Simulation summary

With r2SCAN, we obtain for ZnCrO4 in Cmcm a Zn RMS displacement per axis at 298 K of 0.087 Å, a Cr RMS displacement per axis at 298 K of 0.073 Å and an O RMS displacement per axis at 298 K of 0.096 Å.

Calculations on Na6Be8O11 in P-1 with r2SCAN yield a Na RMS displacement per axis at 298 K of 0.137 Å, a Be RMS displacement per axis at 298 K of 0.090 Å and an O RMS displacement per axis at 298 K of 0.100 Å.

With r2SCAN+U, we obtain for Li2VO(SO4)2 in I4cm a Li RMS displacement per axis at 298 K of 0.130 Å, a V RMS displacement per axis at 298 K of 0.106 Å, a S RMS displacement per axis at 298 K of 0.096 Å and an O RMS displacement per axis at 298 K of 0.135 Å.

With r2SCAN, we obtain for thiospinel CuTi2S4 a Cu RMS displacement per axis at 298 K of 0.095 Å, a Ti RMS displacement per axis at 298 K of 0.100 Å and a S RMS displacement per axis at 298 K of 0.085 Å.

Calculations on K2AlF5 in P4/mmm with r2SCAN yield a K RMS displacement per axis at 298 K of 0.149 Å, an Al RMS displacement per axis at 298 K of 0.097 Å and a F RMS displacement per axis at 298 K of 0.138 Å.

Calculations on BiSb3Te6 in R3m with r2SCAN+rVV10 yield a Bi RMS displacement per axis at 298 K of 0.120 Å, a Sb RMS displacement per axis at 298 K of 0.124 Å and a Te RMS displacement per axis at 298 K of 0.108 Å.

Calculations on Cs2BeF4 in Pnma with r2SCAN yield a Cs RMS displacement per axis at 298 K of 0.141 Å, a Be RMS displacement per axis at 298 K of 0.126 Å and a F RMS displacement per axis at 298 K of 0.161 Å.

With r2SCAN+rVV10, we obtain for Cs2Li2ThTe4 in C2/m a Cs RMS displacement per axis at 298 K of 0.151 Å, a Li RMS displacement per axis at 298 K of 0.152 Å, a Th RMS displacement per axis at 298 K of 0.101 Å and a Te RMS displacement per axis at 298 K of 0.120 Å.

Calculations on Cs2NaMoBr6 in Fm-3m with r2SCAN+U+rVV10 yield a Cs RMS displacement per axis at 298 K of 0.171 Å, a Na RMS displacement per axis at 298 K of 0.140 Å, a Mo RMS displacement per axis at 298 K of 0.106 Å and a Br RMS displacement per axis at 298 K of 0.176 Å.

With r2SCAN+rVV10, we obtain for Ba2Sr2Bi2O in I4/mmm a Ba RMS displacement per axis at 298 K of 0.117 Å, a Sr RMS displacement per axis at 298 K of 0.101 Å, a Bi RMS displacement per axis at 298 K of 0.101 Å and an O RMS displacement per axis at 298 K of 0.143 Å.

With r2SCAN, we obtain for ZrIn3 in I4/mmm a Zr RMS displacement per axis at 298 K of 0.075 Å and an In RMS displacement per axis at 298 K of 0.092 Å.

Calculations on Ba2FeInO5 in Imma with r2SCAN+U yield a Ba RMS displacement per axis at 298 K of 0.086 Å, a Fe RMS displacement per axis at 298 K of 0.070 Å, an In RMS displacement per axis at 298 K of 0.069 Å and an O RMS displacement per axis at 298 K of 0.106 Å.